At the PBEsol level, the CuCoRu (10-10) surface (P-3m1) (t_film = 4.5 Å) shows a surface energy per unit area of 2.59 J/m².